Computed values

Ca4Ta4SO13 (P1) (close pair) was studied in DFT-LDA (remark: doubtful: it includes the strain energy of another functional's geometry), where its pair interaction energy E_int (negative values indicate attraction) equals -0.533 eV.
Within r²SCANh, triclinic Bi₆S₁₁I (P1) (intermediate pair) (remark: doubtful: it includes the strain energy of another functional's geometry) is found to have a pair interaction energy E_int (negative values indicate attraction) of -1.120 eV.
Within PET-OMAD-S (machine-learned potential), trigonal Ti₇BiGa₄N₄ (titanium bismuth gallium nitride) (P3̄m1) (distant pair) is found to have a pair interaction energy E_int (negative values indicate attraction) of 0.353 eV.
triclinic Ca₄LaY₃Te₇S (P1) (near pair) was studied in HSE06 hybrid DFT (remark: doubtful: it includes the strain energy of another functional's geometry), where its pair interaction energy E_int (negative values indicate attraction) equals -0.137 eV.
monoclinic AuSi₇C₈ (Cm) (distant pair) was studied in AM05 (remark: doubtful: it includes the strain energy of another functional's geometry), where its pair interaction energy E_int (negative values indicate attraction) equals -1.928 eV.
Within PET-OMAD-S (machine-learned potential), monoclinic BeAl₆P₂As₅ (C2) (near pair) (remark: doubtful: the cell, or its vacuum, may be too small for this result) is found to have a pair interaction energy E_int (negative values indicate attraction) of 0.280 eV.
Within PET-OMAD-S (machine-learned potential), orthorhombic Sr₇CaSb₂As₂ (Imma) (distant pair) is found to have a pair interaction energy E_int (negative values indicate attraction) of -0.016 eV.
Within MACE-MPA-0 (machine-learned potential), monoclinic Y₂NiPd₇P₄ (yttrium nickel palladium phosphide) (C2/m) (distant pair) is found to have a pair interaction energy E_int (negative values indicate attraction) of -0.042 eV.
Hf8Zr2C7N (Pm) (middle pair) was studied in r2SCAN meta-GGA (remark: doubtful), where its pair interaction energy E_int (negative values indicate attraction) equals 0.040 eV.
Within DFT (PBEsol), triclinic InSn₅Ge₆Si₄ (P1) (intermediate pair) (remark: doubtful: the reference from which the result counts may be unsound) is found to have a pair interaction energy E_int (negative values indicate attraction) of 0.149 eV.
Within r2SCAN meta-GGA, monoclinic Be₆Cd₂Zn₄Te₁₁Br (Cm) (intermediate pair) is found to have a pair interaction energy E_int (negative values indicate attraction) of -1.280 eV.
Within MACE-MPA-0 (machine-learned potential), Y5ErO9 (P31m) (middle pair) is found to have a pair interaction energy E_int (negative values indicate attraction) of -0.003 eV.
Within DFT (PBEsol), triclinic Al₂₁Si₂P₁₀As₉ (P1) (intermediate pair) (remark: doubtful) is found to have a pair interaction energy E_int (negative values indicate attraction) of -0.068 eV.
orthorhombic In₂Al₆SnSb₇ (indium aluminum tin antimonide) (Imm2) (distant pair) was studied in PET-OMAD-S (machine-learned potential) (remark: doubtful: the cells may differ in a second way, such as a distortion that only some of them made, so their differences needn't come from the stated change), where its pair interaction energy E_int (negative values indicate attraction) equals -0.100 eV.
Within TM, triclinic Ge₇SbSSe₆Te (P1) (distant pair) (remark: doubtful: it includes the strain energy of another functional's geometry) is found to have a pair interaction energy E_int (negative values indicate attraction) of -0.094 eV.
triclinic Zr₆Ni₂Si₅Ge (P1) (distant pair) was studied in HSE06 hybrid DFT (remark: doubtful: it includes the strain energy of another functional's geometry), where its pair interaction energy E_int (negative values indicate attraction) equals 0.002 eV.
Within PET-OMAD-S (machine-learned potential), tetragonal Mg-In-Y-Ga compound Mg₅InY₈Ga₂ (P4/mmm) (intermediate pair) is found to have a pair interaction energy E_int (negative values indicate attraction) of -0.007 eV.
monoclinic Ag-Pd-Cu compound Ag₉PdCu₆ (C2/m) (distant pair) was studied in r²SCAN+SOC (remark: doubtful: it includes the strain energy of another functional's geometry), where its pair interaction energy E_int (negative values indicate attraction) equals -0.008 eV.
Within HSE06 hybrid DFT, monoclinic Nb-Pd-Au compound Nb₉Pd₂₅Au₂ (C2) (distant pair) (remark: doubtful: it includes the strain energy of another functional's geometry) is found to have a pair interaction energy E_int (negative values indicate attraction) of 0.082 eV.
Within rVV10, triclinic Cs₆Na₂Pb₇Sb (cesium sodium lead antimonide) (P1) (near pair) (remark: doubtful: it includes the strain energy of another functional's geometry) is found to have a pair interaction energy E_int (negative values indicate attraction) of -0.037 eV.
Within DFT-LDA, triclinic K₄Sc₂In₂PO₇ (P1) (intermediate pair) (remark: doubtful: it includes the strain energy of another functional's geometry) is found to have a pair interaction energy E_int (negative values indicate attraction) of -2.940 eV.
Zr3Ti5PN7 (P1) (close pair) was studied in DFT (PBEsol) (remark: doubtful: the reference from which the result counts may be unsound), where its pair interaction energy E_int (negative values indicate attraction) equals -0.509 eV.
rhombohedral Al-Cu-Ni compound Al₂₇Cu₂Ni₁₆ (R3m) (distant pair) was studied in HISS (remark: doubtful: it includes the strain energy of another functional's geometry), where its pair interaction energy E_int (negative values indicate attraction) equals 0.017 eV.
triclinic Mg₄Cd₄S₂AsTe₅ (P1) (near pair) was studied in BEEF-vdW (remark: doubtful: it includes the strain energy of another functional's geometry), where its pair interaction energy E_int (negative values indicate attraction) equals -0.479 eV.
tetragonal Be-Fe-Cu compound Be₇FeCu₈ (I4/mmm) (near pair) was studied in DFT-LDA (remark: doubtful: it includes the strain energy of another functional's geometry), where its pair interaction energy E_int (negative values indicate attraction) equals -0.383 eV.
Within r2SCAN meta-GGA, triclinic Cd₃Zn₁₃Au₂Se₁₂Te₆ (P1) (distant pair) (remark: doubtful: the reference from which the result counts may be unsound) is found to have a pair interaction energy E_int (negative values indicate attraction) of -0.001 eV.
Mn6Al11Tl (Amm2) (middle pair) was studied in DFT-LDA (remark: not the ground state; doubtful: it includes the strain energy of another functional's geometry), where its pair interaction energy E_int (negative values indicate attraction) equals -0.151 eV.
trigonal Ta₅CdS₁₂ (tantalum cadmium sulfide) (P3) (distant pair) was studied in r²SCAN+D3(BJ) (remark: doubtful: the cells may differ in a second way, such as a distortion that only some of them made, so their differences needn't come from the stated change), where its pair interaction energy E_int (negative values indicate attraction) equals -1.129 eV.
Zr4Ni7PdSb4 (P-6m2) (close pair) was studied in PET-MAD-S 1.6 (machine-learned potential), where its pair interaction energy E_int (negative values indicate attraction) equals 0.013 eV.
Within OFR2, triclinic InSn₅O₃F₃Br₃ (P1) (distant pair) (remark: doubtful: it includes the strain energy of another functional's geometry) is found to have a pair interaction energy E_int (negative values indicate attraction) of -0.494 eV.
A nanosheet of Zr₆PS₉Te₂ (intermediate pair) was studied in DFT (PBEsol) (remark: doubtful: the reference from which the result counts may be unsound), where its pair interaction energy E_int (negative values indicate attraction) equals -0.318 eV.
Within PBE0, triclinic In₃TiGa₅Sb₉ (indium titanium gallium antimonide) (P1) (near pair) (remark: doubtful: it includes the strain energy of another functional's geometry) is found to have a pair interaction energy E_int (negative values indicate attraction) of -0.020 eV.